tetragonal Lu₃Y₄Pd₄ (107) (I4/mmm) | r2SCAN meta-GGA | work function 3.49 eV
tetragonal K₂MgSnSe₄ (I-42m) | r2SCAN+rVV10 | average surface energy of the equilibrium crystal shape 0.42 J/m² | surface area fraction of the dominant form on the equilibrium crystal shape 40 % | flatness of the crystal's equilibrium form 1 | elongation of the Wulff shape 2.07 | Wulff shape sphericity Ψ 0.88 | formation energy E_f of 5 nm NPs -1.081 eV/atom